First-principles data

Hg$_3$Zn$_4$Te$_7$ (Cm, No. 8) was studied in DFT (r2SCAN), where its calculated minimum vertical band gap equals 0.634 eV. Within optB88-vdW, RuNiCu (Imm2) (+0.8% uniaxial strain along [010]) is found to have a volume per atom of 12.5 Å³/atom. Within DFT (LDA), Na$_2$HCl (P4/mmm, No. 123) is found to have a median of the optical transition energies of 6.557 eV. Within DFT (PBEsol), FeCo7 (Fm-3m) is found to have a total magnetic moment per atom of 1.72 Bohr magnetons per atom. Cs2NaSbO4 (I-4) (at 1 GPa) was studied in hybrid DFT (HSE06), where its volume per atom equals 21.4 Å³/atom. MnV5B8 (C2) was studied in TASK, where its total magnetic moment per atom equals 0.20 Bohr magnetons per atom. Ge$_5$Si$_8$C (R3m, No. 160) (-2% biaxial strain parallel to (0001)) was studied in r2SCAN+rVV10, where its calculated band gap equals 0.00 eV. Within AM05, CoNi$_2$Cu$_2$ (P-3m1, No. 164) (remark: doubtful: it includes the strain energy of another functional's geometry) is found to have a formation enthalpy of 0.02 eV per atom. Within DFT (r2SCAN), TiFe$_4$Ir (F-43m, No. 216) (moments aligned in the same direction) is found to have a total magnetic moment per atom of 1.68 Bohr magnetons per atom. Sr2TeSeV4O16 (C2/m) (at 6 GPa) was studied in DFT (PBEsol), where its volume per atom equals 13.2 Å³/atom. Within DFT (PBEsol), Hf$_6$NO (P-3, No. 147) (-1% biaxial strain parallel to (0001)) is found to have a calculated band gap of 0.00 eV. Within HSE06+D3(BJ), As$_2$S$_3$ (arsenious sulfide) (P2$_1$/m, No. 11) (in the Sb$_2$S$_3$ lattice) is found to have a calculated minimum vertical band gap of 1.133 eV, a m$_h$* (harmonic average over directions) of 0.414 m0 and a median of the optical transition energies of 2.515 eV. As measured, unstrained As2S3 (phase not stated) has a smallest direct gap of 2.9 eV (single crystal, optical absorption and reflectivity).